Q: What does optB88-vdW//r2SCAN+rVV10 give for the reaction O-H* + SiMe3(NEt2) → O-SiMe3* + HNEt2 (SiMe3(NEt2) = (diethylamino)trimethylsilane) on model SiOCH: methylated a-SiO2, 2.8 Si-CH3 nm⁻², 1.4 OH nm⁻² (lateral cell area: 1.45 nm²) (remark: not checked against measurements; one patch of a glass that a learned potential made; the slab may have a lower form)?
A: The reaction energy (from the separated reactants to the adsorbed products) is -1.72 eV, the reaction energy (from the separated reactants to the separated products) is -1.09 eV and the desorption energy of the gaseous product is 0.63 eV.

Task: estimate the HSE06 on r2SCAN geometries result for an O atom (bonded to 1 In, 1 Ga and 2 Zn; 3.42 Å from the defect) at an O vacancy (charge 0; the missing O was bonded to 1 Ga and 2 Zn; nearest metals Zn at 1.6 Å, Ga at 1.7 Å, Zn at 1.8 Å, Zn at 2.7 Å and Zn at 3.3 Å) in amorphous InGaZnO4 (remark: such values missed their lab check; a learned potential made the glass).
Answer: quadrupole coupling C_Q of ¹⁷O 2.98 MHz